Simulation summary

Crystal	System	Functional	Mean length of its H-W bonds to the surface (before the kick) [Å]	Bader charge on the kicked H atom before the kick [e]	Mean partial charge from Bader analysis on the tungsten attached to it before momentum transfer [e]
initially clean W(110) with 3.5 H atoms added per nm²	recoil ejection of H from the surface, hydrogen at the very top of the slab, attached through 3 H–W bonds, recoiling perpendicularly outward, 0 K, 0.85 nm² cell	r2SCAN meta-GGA	1.99	-0.45	0.08